According to transition-state theory on optB88-vdW//r2SCAN+rVV10, the reaction [C6H6N]* + Ru(EtCp)2 → EtCp* + [C6H6N]Ru(EtCp) (Ru(EtCp)2 = bis(ethylcyclopentadienyl)ruthenium) at a full inhibitor layer of aniline (bound by aniline + OH* → C6H6N* + H2O; 4.6 per nm²), less one molecule per cell, on hydroxylated (-111) surface of monoclinic HfO<sub>2</sub> with terminal and bridging OH coverages of 2.3 and 2.3 nm⁻², respectively (1.31 nm² surface unit cell, gas-phase pressure of 10 Pa) (remark: not checked against measurements; from a constrained structure, not a true saddle; the final products' energy is unknown; with estimated vibrations) has a log10 of the site-normalized net reaction rate in s⁻¹ at 150 °C, with competing channels neglected of -67.3, a log10 of the site-normalized net reaction rate in s⁻¹ at 250 °C, with competing channels neglected of -54.7 and a log10 of the site-normalized net reaction rate in s⁻¹ at 350 °C, with competing channels neglected of -46.1.

According to transition-state theory on optB88-vdW//r2SCAN+rVV10, the reaction MoOCl4 → MoOCl3* + Cl* at a full inhibitor layer of butanethiol (bound by BuSH → C4H9S* + ½ H2; 6.1 per nm²) on clean W(110) (1.48 nm² surface unit cell, gas-phase pressure of 10 Pa) (remark: not checked against measurements; each molecule is taken to wait as the bound ion; from a constrained structure, not a true saddle; the adsorbed precursor is ionized, so this holds only at about one per cell; the inhibitors move aside, over an unknown barrier; the product can fall back, so it assumes a further step that takes 1 s; the top may be a constrained point on the way into the layer; with estimated vibrations) has a log10 of the site-normalized net reaction rate in s⁻¹ at 250 °C, with competing channels neglected of -15.0, a log10 of the site-normalized net reaction rate in s⁻¹ at 400 °C, with competing channels neglected of -12.2 and a log10 of the site-normalized net reaction rate in s⁻¹ at 550 °C, with competing channels neglected of -12.4.

According to transition-state theory on optB88-vdW//r2SCAN+rVV10, the reaction Ru(acac)(CO)2* + H2 → RuH(CO)2* + Hacac on amorphous SiO2 with 4.1 OH per nm², carrying the product of O-H* + Ru(acac)2(CO)2 → O-Ru(acac)(CO)2* + Hacac (1.45 nm² cell, gas at 10 Pa) (remark: not checked against measurements; one patch of a glass that a learned potential made; the precursor's own reaction is doubtful; the slab has a lower form) has a log10 of the site-normalized net reaction rate in s⁻¹ at 150 °C, with competing channels neglected of -3.1, a log10 of the site-normalized net reaction rate in s⁻¹ at 250 °C, with competing channels neglected of -2.1, a log10 of the site-normalized net reaction rate in s⁻¹ at 350 °C, with competing channels neglected of -0.8 and a log10 of the site-normalized net reaction rate in s⁻¹ at 450 °C, with competing channels neglected of -0.1.

At the optB88-vdW//r2SCAN+rVV10 level, the reaction [C6H6N]* + W(CO)6 → [C6H6N]W(CO)5* + CO at a full inhibitor layer of aniline (bound by aniline → C6H6N* + ½ H2; 4.5 per nm²) on bare TiN(100) (1.78 nm² cell) (remark: not checked against measurements; from a constrained structure, not a true saddle) shows an E<sub>TS</sub> relative to the separated reactants of 5.12 eV.

According to r2SCAN+rVV10, the reaction Si(OH)(OtBu)3 → C12H27O4Si* + H* (by O-H scission; Si(OH)(OtBu)3 = tris(tert-butoxy)(hydroxy)silane) at a full inhibitor layer of (dimethylamino)trimethylsilane (bound by SiMe3(NMe2) → SiC5H14N* + ½ H2; 1.9 per nm²), less one molecule per cell, on clean Ru(0001) (supercell area of 1.57 nm²) (remark: an unconfirmed saddle) has a TS bond length of the reacting O–H pair of 1.35 Å, a TS bond length of the reacting H–Ru pair of 2.06 Å and a TS bond length of the reacting O–Ru pair of 2.18 Å.

At the rev-vdW-DF2//r2SCAN+rVV10 level, (tert-butylimido)tris(dimethylamido)tantalum adsorbed on a full inhibitor layer of butanethiol (bound by BuSH → C4H9S* + ½ H2; 6.1 per nm²) on clean Cu(111) (supercell area of 1.48 nm²) (remark: not checked against measurements) shows a ΔE<sub>ads</sub> for the molecularly adsorbed state (negative = stable) of -0.52 eV.

According to rev-vdW-DF2//r2SCAN+rVV10, H2 adsorbed on a full inhibitor layer of 2,2,6,6-tetramethyl-3,5-heptanedione (enol) (bound by Hthd + OH* → C11H19O2* + H2O; 1.8 per nm²) on amorphous Al<sub>2</sub>O<sub>3</sub> surface with an OH density of 7.2 nm⁻² (supercell area of 1.11 nm²) (remark: r2SCAN+rVV10 missed its lab check on layers' densities and losses; one patch of a glass that a learned potential made; the slab has a lower form) has a ΔE<sub>ads</sub> for the molecularly adsorbed state (negative = stable) of -0.10 eV.

At the rev-vdW-DF2//r2SCAN+rVV10 level, the reaction C5H5N* + H2O → C5H5NO + 2 H* at a full inhibitor layer of pyridine (bound by pyridine → C5H4N* + H*; 2.0 per nm²) on amorphous MoO<sub>3</sub> with 4.1 × 10¹⁴ OH/cm² (model of Mo native oxide) (supercell area of 1.46 nm²) (remark: r2SCAN+rVV10 missed its lab check on layers' densities and losses; its electronic state is in doubt; one patch of a glass that a learned potential made) shows a net reaction energy with reactants and products at infinite separation of 0.74 eV.

According to transition-state theory on HSE06-D3(BJ)//r2SCAN+rVV10, bis(N,N'-diisopropylacetamidinato)manganese adsorbed on non-crystalline Si<sub>3</sub>N<sub>4</sub> with 4.3 surface NH<sub>2</sub> and 4.3 surface NH per square nanometer (2.33 nm² surface unit cell, gas-phase pressure of 10 Pa) (remark: not checked against measurements; one patch of a glass that a learned potential made; the adsorbed molecule has a nearly broken bond; the slab has a lower form) has a log₁₀ of the equilibrium fractional surface coverage of the undissociated molecule at 250 °C, reactions excluded of -4.0.